Computed values

Formula & Case & Theory & Remark & Result \\
\hline
clean (0001) surface of ruthenium & reaction Ru(chd)(CO)3 → Ru(chd)(CO)2* + CO* (Ru(chd)(CO)3 = tricarbonyl(1,3-cyclohexadiene)ruthenium) at a full inhibitor layer of ethanol (bound by EtOH → C2H5O* + ½ H2; 5.7 per nm²), 1.57 nm² cell, gas at 10 Pa & transition-state theory on r2SCAN+rVV10 & not checked against measurements; a spectator ligand has slipped on or left its metal; from a constrained structure, not a true saddle; the inhibitors move aside, over an unknown barrier; the top may be a constrained point on the way into the layer; with estimated vibrations & base-10 logarithm of the reverse rate coefficient in s⁻¹ at 250 °C -9.8 \\
bare W(110) & reaction MoOF4 → MoF4* + O* at a full inhibitor layer of acetic acid (bound by AcOH → C2H3O2* + ½ H2; 7.4 per nm²), 1.48 nm² cell, gas at 10 Pa & transition-state theory on rev-vdW-DF2//r2SCAN+rVV10 & not checked against measurements; each molecule is taken to wait as the bound ion; from a constrained structure, not a true saddle; the inhibitors move aside, over an unknown barrier; with estimated vibrations & base-10 logarithm of the reverse rate coefficient in s⁻¹ at 400 °C -3.7 \\
OH-terminated amorphous HfO$_{2}$ (6.7 OH nm⁻²) & reaction [C2H5S]* + HfCl4 → Cl* + [C2H5S]HfCl3 at a full inhibitor layer of ethanethiol (bound by EtSH + OH* → C2H5S* + H2O; 3.3 per nm²), less one molecule per cell,, 1.19 nm² cell, gas at 10 Pa & transition-state theory on optB88-vdW//r2SCAN+rVV10 & not checked against measurements; from a constrained structure, not a true saddle; in the adsorbed product the ligand only bridges to the surface; one patch of a glass that a learned potential made; the true top may be higher; with estimated vibrations & base-10 logarithm of the reverse rate coefficient in s⁻¹ at 250 °C 7.8 \\